Calculated properties

When SrZrN2 (P4/nmm, tetragonal) is calculated with r2SCAN, the main component V_zz of the EFG tensor at Sr is 2.51 ×10²¹ V/m², the η_Q(Sr) is 0.00, the magnitude of e²qQ/h at the Sr site is 18.5 MHz, the max. NQR freq. (Sr) is 3.09 MHz, the main component V_zz of the EFG tensor at Zr is 1.40 ×10²¹ V/m² and the η_Q(Zr) is 0.00.

We ran r2SCAN+rVV10 on Sr2SnBi4 (P-4m2, tetragonal) and found that its main component V_zz of the EFG tensor at Sr is -2.15 ×10²¹ V/m², its η_Q(Sr) is 0.18, its magnitude of e²qQ/h at the Sr site is 15.9 MHz, its max. NQR freq. (Sr) is 2.64 MHz, its main component V_zz of the EFG tensor at Sn is -1.54 ×10²¹ V/m² and its η_Q(Sn) is 0.00.

When Hf4Ir7Si6 (Im-3m, cubic) is calculated with r2SCAN, the main component V_zz of the EFG tensor at Hf is 47.2 ×10²¹ V/m², the η_Q(Hf) is 0.00, the magnitude of e²qQ/h at the Hf site is 3846 MHz, the max. NQR freq. (Hf) is 824 MHz, the main component V_zz of the EFG tensor at Si is 0.73 ×10²¹ V/m² and the η_Q(Si) is 0.00.

We ran r2SCAN on MgTiO3 perovskite (Pnma, orthorhombic) and found that its main component V_zz of the EFG tensor at Mg is -1.45 ×10²¹ V/m², its η_Q(Mg) is 0.53, its magnitude of e²qQ/h at the Mg site is 6.96 MHz, its max. NQR freq. (Mg) is 1.99 MHz, its main component V_zz of the EFG tensor at Ti is 2.10 ×10²¹ V/m² and its η_Q(Ti) is 0.31.